First-principles data

When KYCo$_{2}$O$_{5}$ (space group P4/mmm, No. 123) is calculated with r2SCAN+U+rVV10 fit to orders, mean field, the T_N^MF (total-energy mapping) is 1532 K.

When LiFe2AsO6 (space group Pmn21) (transition: Néel) is calculated with r2SCAN+U fit to orders, mean field, the T_N^MF (total-energy mapping) is 470 K.